Simulation summary

| Compound | Symmetry | Functional | Remark | Result |
|---|---|---|---|---|
| Cu2GaAlS4 (copper gallium aluminum sulfide) | I-4 | HSE06, of the electrons alone, at long wavelengths | - | Δn 0.012; refraction index 2.411 |
| BaLu2O4 | Pnma | DD-RSH-CAM with spin-orbit coupling | - | theoretical energy band gap 6.00 eV |
| 3R-MoS2 | - | r2SCAN with independent particles and HSE06's gap, where absorption reaches 1 per μm | by direct transitions alone, 0.73 eV above the indirect gap | absorption onset (α = 1 μm⁻¹) 2.13 eV |
| Cu2InBS4 | I-4 | AMSET without the carriers' screening of phonons (r2SCAN's bands fitted to HSE06's, with spin-orbit coupling) | - | relative contribution of polar optical phonons to electron scattering in the pure crystal at 900 K 90 %; AMSET n-type PF_best/PF_worst at 900 K and the optimal doping for the best axis 1.3; AMSET power factor at 900 K and optimal electron doping along the most favourable axis 6.5 μW/(cm K²); electrical conductivity at an electron concentration of 10¹⁹ cm⁻³ and 900 K (AMSET) 67 S/cm; AMSET-calculated mobility at 900 K for an electron concentration of 10¹⁹ cm⁻³ 42 cm²/Vs |
| Lu2O2(O2) | C2/m | r2SCAN | - | lattice thermal conductivity along the most conductive direction at 300 K (BTE, r2SCAN) 22.57 W m-1 K-1 |
| intermetallic Mn6Co5Ga | Cmmm | r2SCAN | - | shear modulus of elasticity 100 GPa; elastic modulus (E) 246 GPa |
| Nd2ZnSi3 | Imm2 | r2SCAN, for the best-conducting or the mean polarisation | above a zero of ε1 at 0.64 eV that is too damped to count | energy ħω_pl of the lowest plasma resonance (highest-conductivity or mean polarisation) 14.78 eV |
| intermetallic TbFe6Al6 | Immm | r2SCAN+DMFT at 600 K with a fixed double counting, paramagnetic, with an assumed rate for phonons | - | DMFT resistivity at 600 K 138 uOhm cm; S(600 K) from paramagnetic DMFT 1 μV/K |
| (11-2)-oriented Ca4Ti3SnSi4O20 surface | P-1 | r2SCAN | - | VBM depth below vacuum 6.82 eV |
| BaAg2O2 (barium silver oxide) | I4_1/amd | a model fitted to full electron-phonon transport (PBEsol, on bands fitted to HSE06's) | - | n-type PF_max (averaged over directions, model fitted to full electron-phonon matrix elements) 3.2 μW/(cm K²) |
| Ba3Te2O9 | P6_3/mmc | DD-r2SCANH with spin-orbit coupling | - | theoretical energy band gap 5.96 eV |
| intermetallic Rh3Zn4 | R-3 | r2SCAN | - | shear modulus of elasticity 67 GPa; elastic modulus (E) 179 GPa |
| (100)-oriented intermetallic Ag4CdIn surface | F-43m | r2SCAN | perhaps lowered by a distortion | E_surf 0.73 J/m2 |
| Zr2Ir3In2 | R-3m | r2SCAN | - | shear modulus of elasticity 55 GPa; elastic modulus (E) 149 GPa |
| (3-2-12)-oriented Sr6YGa(BO3)6 surface | R-3 | r2SCAN | - | E_surf 0.93 J/m2 |
| LuZr2N3 (lutetium zirconium nitride) | Immm | r2SCAN | - | magnetic moment per atom 0.00 Bohr magnetons per atom |